{"formula": "elementary step NH₃* + * → NH₂* + H* on W(110)", "xc": "harmonic transition-state theory on rev-vdW-DF2", "remark": "this method missed its lab check on barriers", "log10 of the forward rate constant in s⁻¹ (200 °C)": 4.8, "log10 of the forward rate constant in s⁻¹ (300 °C)": 6.1, "log10 of the forward rate constant in s⁻¹ (400 °C)": 7.0, "log10 of the backward rate constant in s⁻¹ (300 °C, per site at unit coverages)": -1.6, "log10 of the reaction probability per collision from the gas (300 °C)": -0.1}
{"formula": "gaseous GeH3Cl", "case": "name: chlorogermane", "xc": "B2GP-PLYP-D3(BJ)//ωB97X-D3(BJ)", "remark": "not checked against measurements", "adiabatic ionization energy [eV]": 10.98, "adiabatic electron affinity [eV]": 0.08, "anion vertical detachment energy [eV]": 2.10}
{"formula": "slab model of the tetragonal Hf₀.₅Zr₀.₅O₂ (101) surface (P42/nmc, free-standing, 5 cation layers)", "case": "indexing cell: 3.6 × 3.6 × 5.2 Å, cation order: alternating Hf/Zr planes, NH₃ coverage: 3 per 45 Å² cell on each face", "xc": "LDA on r2SCAN+rVV10 geometries", "remark": "not checked against measurements", "energy of the crystal that it was cut from relative to the bulk monoclinic (P21/c) phase [meV per cation]": 84.7}
{"formula": "interstitial C at the (131) twin boundary in C54 TiSi2", "case": "2.74 solute atoms per nm², with a the shortest axis and c the longest", "xc": "PBEsol + Landauer transport", "remark": "the same calculation in r2SCAN missed its lab check on pure metals' clean boundaries; may not be converged", "specific resistance added to the clean boundary's [fΩ m²]": -0.34, "specific resistance [fΩ m²]": 1.58, "mean electron reflection probability [%]": 49.7, "Landauer conductance per area [×10¹⁵ S/m²]": 0.3135}
{"formula": "InGaZnO4", "sg": "P2/m", "case": "vacancy of Ga next to a vacancy of O, with its cations ordered, on the O site with 2 Ga + 2 Zn neighbours at a mean 1.99 Å, net spin 1 μB at charge 0 and 0 μB at charge -1", "xc": "HSE06 hybrid DFT", "remark": "such values missed their lab check", "emission width at 0 K (electron capture at charge 0) [eV]": 0.50}
{"formula": "amorphous Si₃N₄ film surface with NH₂ and NH site densities of 4.3 and 4.3 nm⁻², respectively", "case": "(tert-butyl)(dimethylamino)dimethylsilane adsorbed, 1.16 nm² supercell", "xc": "transition-state theory on r2SCAN+rVV10", "remark": "not checked against measurements; one patch of a glass that a learned potential made; the slab has a lower form", "Arrhenius activation energy of molecular desorption (250 °C) [eV]": 0.61, "log10 of the prefactor of molecular desorption in s⁻¹ (250 °C)": 18.4, "log10 of the rate constant of molecular desorption in s⁻¹ (150 °C)": 11.2, "log10 of the rate constant of molecular desorption in s⁻¹ (250 °C)": 12.6}
{"formula": "pseudomorphic Mo on Al(110)", "case": "2 monolayers", "xc": "r2SCAN+rVV10", "work function [eV]": 4.13, "shortest distance from the first layer to substrate Al [Å]": 2.76, "magnitude of the top layer's Hirshfeld spin moment per atom [μB]": 0.84, "top layer's d-band centre relative to the Fermi level [eV]": -0.14}
{"formula": "B2 RuAl", "sg": "Pm3̄m, cubic", "case": "Y-for-Ru substitution (Y_Ru)", "xc": "DFT (PBEsol)", "remark": "not checked against measurements", "relaxation volume [Å³]": 13.6, "slope of the formation energy with tensile biaxial strain in the (001) plane [meV/%]": -196, "slope of the formation energy with tensile strain under uniaxial stress along [100] [meV/%]": -66}